Compound & System & Theory & Remark & Result \\
\hline
amorphous 1:3:6 indium-gallium-zinc oxide & O atom (of a hydroxyl; neighbours Zn at 1.96 Å (which has 4 O), Zn at 1.96 Å (5 O); H at 0.974 Å; 0.97 Å from the defect) at interstitial H (charge -1; as a hydroxyl; nearest metals Zn at 2.4 Å, Zn at 2.4 Å, Zn at 2.6 Å, Zn at 2.7 Å and In at 2.7 Å) & r2SCAN ΔSCF & a learned potential made the glass; it may ionize in a larger cell; metals trap two of the electrons, and in HSE06 such forms are almost never as stable as charge +1; without the cell's charged background, about 0.2 eV higher per unit of positive charge & O 1s core-level binding energy shift relative to the O average in the defect-free film 0.77 eV \\
HfO$_{2}$ on SiO$_{2}$ (both amorphous, model 2) & O atom (bonded to 1 Si at 1.65 Å and 2 Hf at 2.20 to 2.22 Å; 0.4 Å into the amorphous SiO2 from the interface) in a stack & HSE06 ΔSCF & atoms' shifts narrowly missed their lab check; one small model of the interface; includes this model's interface dipole & ΔBE(O 1s) vs. the amorphous HfO$_{2}$ interior mean 0.82 eV \\
α-cristobalite-type SiO$_{2}$(101) with 4.9 CH$_{3}$/nm² attached to surface silicon atoms & O atom (in O3; bonded to O, and to Si of the surface) of reacted O3 (turned into CH3O3 (with CH3 from the slab, on Si)), coverage 0.61 per nm² & PBEsol ΔSCF on r2SCAN+rVV10 geometries & not checked against measurements; other products may be lower; less sure, as electrons probably drifted into a level that the hole pulls down & O 1s XPS chemical shift referenced to the O-bonded O atom of gas-phase O$_{3}$ -3.94 eV \\
a-HfO$_{2}$/1L-MoS$_{2}$ heterostructure & O atom (bonded to 4 Hf at 2.09 to 2.71 Å; 2.7 Å from the defect's centre; 3.4 Å into the amorphous HfO2 from the interface) at an O dangling bond (backed by one Hf) (charge -1; 2.0 Å into the amorphous HfO2 from the interface) in a stack & PBEsol ΔSCF on HSE06+D3(BJ) geometries & atoms' shifts narrowly missed their lab check; one small model of the interface & O 1s binding energy shift with respect to the same atom without the defect -0.22 eV; initial-state contribution to the O 1s core-level shift relative to the same atom without the defect -0.20 eV; final-state term of ΔE$_{B}$(O 1s) relative to the same atom in the defect-free model -0.02 eV \\
amorphous In-Ga-Zn oxide (In:Ga:Zn = 1:1:4) & O atom (neighbours Ga at 1.82 Å (which has 4 O), Zn at 1.92 Å (4 O), In at 2.19 Å (6 O)), defect-free, quenched sample 2 & HSE06 ΔSCF on r2SCAN geometries & not checked against measurements; a learned potential made the glass & O 1s core-level binding energy shift relative to the O average in the defect-free film -0.01 eV \\
a-InGaZnO$_{4}$ cooled at a rate of 3 × 10¹² K/s & O atom (neighbours Ga at 1.79 Å (which has 3 O), In at 2.14 Å (5 O), In at 2.25 Å (6 O); 1.99 Å from the defect) at an O vacancy (charge +2; the missing O was bonded to 1 In and 2 Ga; nearest metals Ga at 2.2 Å, In at 2.5 Å, Ga at 2.7 Å, Ga at 3.2 Å and In at 3.7 Å) & r2SCAN ΔSCF & not checked against measurements; a learned potential made the glass; includes a lasting rearrangement of the glass; without the cell's charged background, about 0.2 eV higher per unit of positive charge & O 1s core-level binding energy shift relative to the O average in the defect-free film 0.41 eV \\
alpha-Al$_{2}$O$_{3}$ & La–vacancy complex (LaAl–VO), charge 0, atom: O with 4 Al at 1.88 to 2.10 Å and 1 La at 2.78 Å, 2.6 Å from the defect & r2SCAN ΔSCF & such values missed their lab check & ΔE$_{B}$(O 1s) relative to the perfect crystal -0.02 eV; initial-state O 1s binding-energy shift with respect to the pristine crystal 0.33 eV; final-state contribution to the O 1s core-level shift relative to the perfect crystal -0.35 eV \\
amorphous 4:2:3 indium-gallium-zinc oxide & hydroxyl's O at an O vacancy holding two H (charge +2) & HSE06 ΔSCF on r2SCAN geometries & a learned potential made the glass; without the cell's charged background, about 0.2 eV higher per unit of positive charge & ΔE$_{B}$(O 1s) relative to the O average in the defect-free film (mean of 6 sites) 1.67 eV; O 1s binding energy minus its mean over O atoms in the defect-free film, lowest of 6 sites 1.22 eV; O 1s core-level shift (CLS) from the mean O 1s BE of the defect-free film, maximum across 6 sites 2.14 eV \\
CoSi$_{2}$(111) (bare, Si-Co-Si termination) & O atom (in OH; bonded to H, and to Si of the surface) of reacted EtCOOH (split into C3H5O (on Co and Si) and OH (on Si)), coverage 0.91 per nm² & PBEsol ΔSCF on r2SCAN+rVV10 geometries & not checked against measurements; other products may be lower & core-level O 1s binding-energy shift (relative to O bonded to H and C in gaseous EtCOOH, after adding the adsorbate-free surface's work function) -3.54 eV \\
amorphous indium-gallium oxide (3:1 In:Ga) & O atom (neighbours In at 2.03 Å (which has 6 O), In at 2.06 Å (4 O), In at 2.39 Å (6 O), In at 2.42 Å (6 O); 2.51 Å from the defect) at an O vacancy holding two H (charge 0; as two H on metals; the missing O was bonded to 3 In; nearest metals In at 1.9 Å, In at 2.1 Å, In at 2.1 Å, In at 3.7 Å and In at 3.7 Å) & HSE06 ΔSCF on r2SCAN geometries & not checked against measurements; a learned potential made the glass & O 1s core-level binding energy shift relative to the O average in the defect-free film -0.44 eV \\
amorphous 5:1:6 indium-gallium-zinc oxide & O atom (of a hydroxyl; neighbours Zn at 2.15 Å (which has 5 O), Zn at 2.20 Å (5 O), In at 2.25 Å (5 O), In at 2.61 Å (6 O); H at 0.998 Å; 1.0 Å from the defect) at interstitial H (charge -1; as a hydroxyl; nearest metals Zn at 2.3 Å, Zn at 2.3 Å, Zn at 2.5 Å, In at 2.6 Å and Ga at 2.7 Å) & HSE06 ΔSCF on r2SCAN geometries & a learned potential made the glass; it may ionize in a larger cell; metals trap two of the electrons, and in HSE06 such forms are almost never as stable as charge +1; includes a lasting rearrangement of the glass; without the cell's charged background, about 0.2 eV higher per unit of positive charge & O 1s core-level binding energy shift relative to the O average in the defect-free film 0.98 eV \\
Si0.5Ge0.5(100)-(2×1), with one H on each dimer atom & O atom (in CH3O2; bonded to H and C) of reacted HCOOH (turned into CH3O2 (with H from the slab, on Si)), coverage 0.82 per nm² & HSE06 ΔSCF on r2SCAN+rVV10 geometries & not checked against measurements; one random arrangement of the alloy; other products may be lower & O 1s binding energy shift relative to O bonded to H and C in gas-phase HCOOH -3.32 eV \\